crystal  system  theory  remark  log10 of the net rate per site in s⁻¹, ignoring competing reactions (150 °C)  log10 of the net rate per site in s⁻¹, ignoring competing reactions (250 °C)  log10 of the net rate per site in s⁻¹, ignoring competing reactions (350 °C)
bare Ru(0001) surface  reaction Hf(NMe2)4 → C8H23HfN4* + H* (by C-H scission; Hf(NMe2)4 = tetrakis(dimethylamido)hafnium) at a full inhibitor layer of CF3COOH (bound by CF3COOH → C2O2F3* + ½ H2; 6.3 per nm²), less one molecule per cell,, 1.57 nm² periodic slab, gas held at 10 Pa  transition-state theory on optB88-vdW//r²SCAN+rVV10  not checked against measurements; assumes that the H is carried off; the adsorbed precursor is ionized, so this holds only at about one per cell; with estimated vibrations  -6.8  -6.8  -6.8